DFT results

crystal; symmetry; case; theory; remark; result
Ta4Nb3C7; R-3m; -1.5% biaxial strain in the (0001) plane; DFT-PBEsol; -; "lattice constant a 3.095 Å; lattice constant c 54.49 Å; density 11.98 g/cm³; mean distance to the nearest neighbour 2.203 Å; shortest distance from C to its first shell of neighbours 2.197 Å; longest distance from C to its first shell of neighbours 2.218 Å"
RuWO₅; Amm2; -0.75% biaxial strain parallel to (100); DFT-PBEsol; -; "density of states at the Fermi level 0.247 states/eV per atom; energy relative to the unstrained cell 2.533 meV/atom; mean in-plane stress, positive in tension -4.237 GPa"
ordered W₀.₅Mo₀.₅Al₅; P312; external pressure of 16 GPa; DFT (LDA); -; volume 13.5 Å³/atom
AlW₇; P2/m; -; GFN1-xTB (tight binding); -; volume 16.6 Å³/atom
ordered Al₀.₅Ga₀.₅BN₂; Amm2; -; HSE06@PBE; -; computed band gap 4.47 eV
In2AlN3; P63mc; -; DFT-PBE; -; volume 14.2 Å³/atom
ordered In₀.₄Ga₀.₄Al₀.₂As; R3m; -; r2SCAN+D3(BJ)-ATM; doubtful: it includes the strain energy of another functional's geometry; formation energy -0.42 eV/atom
AgBP₂S₆; -; freestanding sheet, biaxial in-plane strain ε = +1.5%; DFT-PBE; -; "hole mass (harmonic mean over directions) 0.968 m_e; energy relative to the unstrained cell 2.921 meV/atom; mean in-plane stress, positive in tension 0.893 N/m"
Y₂Mn₂S₇; Fd3̄m; -; DFT (LDA); doubtful: it includes the strain energy of another functional's geometry; formation energy -1.37 eV/atom
KY₃S₃TeSe; P6̄; -; HSE06@PBE; -; computed band gap 1.83 eV
BaMnPbBi; Imm2; ε = +3.6% along [001], all other strain components zero; PET-OMat-S (machine-learned potential); doubtful: it relaxed to a cell whose proportions differ from the given one's by over 8%; "energy relative to the unstrained cell 3.996 meV/atom; uniaxial stress, positive in tension 1.054 GPa"
FeTaSe4; -; sheet, +2.4% uniaxial strain along a shortest lattice vector; DFT-PBE; -; work function 4.80 eV
CdBe₃S₂Se₂; P3m1; -; DFT-PBEsol; -; volume 18.0 Å³/atom
ZrTi3O8; C222; -2.4% biaxial strain in the (100) plane; DFT-PBEsol; -; volume 11.8 Å³/atom
zinc-blende InP; F-43m; +1% uniaxial strain along [111]; DFT-PBEsol; -; lowest optical phonon at the zone centre (negative if imaginary) 291.6 cm⁻¹
GST-124 (GeSb₂Te₄); -; freestanding sheet; WC; -; lowest optical phonon at the zone centre (negative if imaginary) 35.05 cm⁻¹